hexagonal boron nitride, pair made of a N-on-B antisite defect and a C atom occupying a B lattice site, at the measured lattice, charge 0, spin 1/2, about C1 symmetry, nucleus: N with 1 C at 1.28 Å and 1 B at 1.44 Å, 2.21 Å from the atom with the most spin
functional: DD-PBE0 on HSE06 geometries
a_iso(¹⁴N): 33.7 MHz
¹⁴N dipolar HFCC A_dip (A∥ = A_iso + 2A_dip): 3.60 MHz
¹⁴N quadrupole coupling constant e²qQ/h: -4.12 MHz
∫(ρ↑ − ρ↓) dV over the atom's Voronoi cell: 0.057 electrons

wurtzite aluminium nitride, pair made of a Ga atom occupying an Al lattice site and a C atom occupying a N lattice site, charge +1, spin 1, about C1 symmetry, nucleus: N with 4 Al at 1.85 to 1.93 Å, 3.14 Å from the atom with the most spin
functional: DD-PBE0 on HSE06 geometries
a_iso(¹⁴N): 1.95 MHz
¹⁴N dipolar HFCC A_dip (A∥ = A_iso + 2A_dip): 1.67 MHz
¹⁴N quadrupole coupling constant e²qQ/h: 0.44 MHz
∫(ρ↑ − ρ↓) dV over the atom's Voronoi cell: 0.057 electrons